Computed values

Calculations on sulfur-site arsenic (site 3 of 4) in rhombohedral MgZn4S4Te (R3m) (1 in 16) with r²SCAN yield a lattice parameter along the a axis of 3.944 Å, a unit-cell edge length c of 48.99 Å, a mean dopant–neighbour distance over the 4 closest atoms of 2.378 Å and a lattice volume change on a per-atom basis of 0.451 %. Calculations on tetragonal ZrTa2N (P4/nmm) with r²SCAN yield a lattice parameter along the a axis of 3.323 Å, a unit-cell edge length c of 11.15 Å, a theoretical density of 12.60 g/cm³, an average nearest-neighbor distance of 2.306 Å and a smallest interatomic separation of 2.094 Å.